Computed values

monoclinic ZrO2 in P21/c, Cl on O's site next to Ge on Zr's site, charge -1, on the O site with 3 Zr at 2.05 to 2.16 Å, atom: Zr with 6 O at 2.07 to 2.22 Å and 1 Cl at 2.40 Å, 2.4 Å from the defect by PBEsol ΔSCF on r²SCAN geometries (remark: such values missed their lab check, which had only other elements; less sure, as charge may have moved towards the hole) -> Zr 3d core-level shift (CLS) referenced to the ideal bulk crystal -0.44 eV
aq. Br2 oxidation of InCl2(H2O)-NH2 (In-N bond, InN cluster model), reactants plus 3 explicit H2O, etchant conc. 1 M, multistep oxidative route by ωB97M-V/SMD//B3LYP-D4 (remark: this method missed its lab check; no saddle was found, so a constrained structure stands in for it; includes the metal's uptake of water; the metal may hold too few waters) -> electronic energy of the first saddle point (N–Br bond formation) measured from the separated reactants 7.0 kJ/mol, electronic energy of the second transition state (Br–Br bond breaking) with respect to the isolated reactants -78.5 kJ/mol
bare CoSi2(111), ending in a Si-Co-Si trilayer, recoil ejection of Si from the surface, kick along the outward normal to the Si atom, which has 3 Si-Si and 3 Si-Co bonds to the surface and is outermost, 1.10 nm² cell at 0 K, one trajectory after a recoil of 6.962 eV by r²SCAN molecular dynamics -> PE gain (t = 89.27 fs) 6.27 eV, PE gain (t = 121.07 fs) 6.59 eV
amorphous SiO2 surface with 2.1 trimethylsiloxy and 2.1 OH groups per nm², band of the antisymmetric Si-O stretch of OH bonded to Si (one mode per cell), 1.5 nm² per periodic cell by r²SCAN+rVV10 (remark: such values missed their lab check in r2SCAN+rVV10; one small patch, and a learned potential made the glass) -> ν̃_harm 1054 1/cm, harmonic wavenumber after deuteration (H → D) 1019 1/cm
reaction Al(acac)I* → AlI* + acac* on Al/Cu-terminated θ-CuAl2(101), acac: acetylacetonate by r²SCAN+rVV10//rev-vdW-DF2 (remark: the same calculation in rev-vdW-DF2 missed its lab check) -> activation energy from the adsorbed reactant 1.27 eV
gaseous SiCl3(NHtBu), name: (tert-butylamino)trichlorosilane by binary-encounter-Bethe (BEB) theory on G0W0 levels//ωB97X-D3(BJ) (remark: not checked against measurements) -> electron-impact ionization rate constant (Maxwellian EEDF, T_e = 2 eV) 4.2e-16 m³/s, electron-impact ionization rate constant (Maxwellian EEDF, T_e = 3 eV) 4.2e-15 m³/s, electron-impact ionization rate constant (Maxwellian EEDF, T_e = 5 eV) 3.1e-14 m³/s, electron-impact ionization rate constant (Maxwellian EEDF, T_e = 10 eV) 1.8e-13 m³/s
oxygen vacancy near the GeO2/Ge(110) interface, z = 0.3 Å into a-GeO2 (z = 0 at interface 1), bonding neighbors: 2 Ge by HSE (remark: one site in one model; a charge may be bound only by the small cell) -> total spin magnetic moment (q = -2) 0.00 μ_B, shortest distance between Ge atoms on opposite sides of the vacancy, charge state -2 2.50 angstrom
the aqueous cleavage of the Zr-O bond of Zr(OH)3-OZr(OH)3 (a cluster model of ZrO2) by H2SO4, 3 further explicit waters, etchant at 1 mol/L, its parts already together, a path on which the metal first binds the new group by LC-ωPBE-D3(BJ)/SMD//B3LYP-D4 (remark: this method missed its lab check; in ωB97M-V/SMD it lies below a neighboring minimum, so is no barrier from that side; includes the metal's uptake of water; the metal may hold too few waters; forms with a further bridge, which can be much lower, were left out) -> Gibbs energy ΔG of transition state 3 (hydrogen transfer step) with respect to infinitely separated reactants at 25 °C -127.9 kJ/mol
4H-SiC, Sc–Ga defect pair (Sc_Si–Ga_Si), 4H polytype, charge -1, spin 1/2, on the hexagonal site of Si and the quasi-cubic site of Si, about Cs symmetry, nucleus: Sc with 4 C at 2.10 to 2.17 Å, part of the defect, 2.12 Å from the atom with the most spin by PBEsol on HSE06 geometries (remark: transition-metal guests' couplings missed their lab check) -> scandium-45 isotropic hyperfine constant 1.13 MHz, b(⁴⁵Sc) (where A_∥ = a + 2b) 27.6 MHz
H-saturated Si(111) (one H per surface Si) after addition of 6.9 H/nm², recoil ejection of H from the surface, 4.243 eV H recoil perpendicular to and away from the surface, outermost site, 1 H–Si surface bond, cell area 1.15 nm², 0 K, one run by r²SCAN molecular dynamics -> E_⊥(H) at t = 1.94 fs 3.59 eV, E_⊥(H) at t = 4.16 fs 2.24 eV, E_⊥(H) at t = 7.02 fs 0.99 eV, E_⊥(H) at t = 11.61 fs 0.34 eV, E_⊥(H) at t = 20.76 fs 0.05 eV
hydroxylated wurtzite ZnO(0001) facet with bridging OH groups at a density of 5.6 per square nanometre, reaction O-H* + O-ZnCl* → (O)2Zn* + HCl (later ligand exchange; following O-H* + ZnCl2 → O-ZnCl* + HCl; the grafted Zn is bonded to one O and one OH of the surface), A_cell = 1.08 nm² by r²SCAN+rVV10 (remark: not checked against measurements; the polar slab has an unscreened field) -> E(separated products) − E(initial state) 2.99 eV, ΔE_rxn to the separated products at the best site found 2.81 eV, reaction energy with the products still adsorbed 2.51 eV, desorption energy E_des of the gaseous product 0.48 eV
aqueous cleavage of the Si-Si bond of SiH(OSiH3)(SiH3)-SiH3 (a cluster model of silicon's native oxide) by acid hydrolysis with H3O⁺, extra explicit H2O: 3, etchant: 1 mol/L, pathway: direct, no adduct by PBE0-D3(BJ)/SMD//B3LYP-D4 (remark: this method missed its lab check; probably too high, as the hydronium must stay beside the bond) -> maximum Gibbs energy rise from the reactants or any minimum to a later transition state at 25 °C 161.0 kJ/mol, log10 k (Eyring, per bond, k in s⁻¹, 25 °C, 1 M etchant) -15.4
amorphous InGaZnO_x (In/Ga/Zn molar ratio 2/1/2), O atom (bonded to 2 In and 1 Ga; 3.07 Å from the defect) at an O vacancy with one H 3.5 Å away (charge -1; as H on metal; the missing O was bonded to 2 In and 1 Zn; the metals nearest to the vacant site are In at 1.6 Å, Zn at 1.7 Å, Zn at 1.8 Å, In at 3.6 Å and Zn at 4.0 Å) by r²SCAN (remark: not checked against measurements; a learned potential made the glass; metals trap two of the electrons, and in HSE06 such forms are almost never as stable as charge +1; without the cell's charged background, about 0.2 eV higher per unit of positive charge; with the core hole its sign may differ) -> initial-state O 1s core-level shift (CLS) from the mean O binding energy in the defect-free film 0.08 eV, initial-state O 1s core-level binding energy shift relative to the same atom in the defect-free structure 0.07 eV
S-covered Rh(100) at a coverage of 7.0 S atoms/nm², starting from the clean surface, reaction 1/2 S2(g) → S(surface), 1.15 nm² slab cell by rev-vdW-DF2//r²SCAN+rVV10 (remark: r2SCAN+rVV10 missed its lab check; its electronic state is in doubt; r2SCAN+rVV10's magnetism here may be an artefact) -> average ΔE of reaction over the coverage range from zero to the present coverage -3.51 eV, mean differential reaction energy over the coverage step from 3.5 per nm² to this coverage -3.34 eV
the reaction Ru(acac)2(CO)2* → Ru(acac)(CO)2* + acac* on Ru(0001) precovered with 13.2 Al per nm², 1.59 nm² cell, acac: acetylacetonate by rev-vdW-DF2 (remark: the surface itself rearranges; the search may have missed a lower arrangement of the layer) -> TS Ru···C distance (bond cleavage) 3.16 angstrom, imaginary frequency of the transition state (magnitude, rigid slab) 58 1/cm, net Bader charge of the adsorbate at the transition state -5.38 e, ΔZPE‡ (forward) -0.04 eV
hydroxylated monoclinic HfO2(001) (7.6 bridging OH per nm²) with adsorbed Si2H6, undissociated, 0.95 molecules/nm² by ωB97M-V//r²SCAN+rVV10 (remark: not checked against measurements) -> E_ads (negative for stable adsorption) -0.56 eV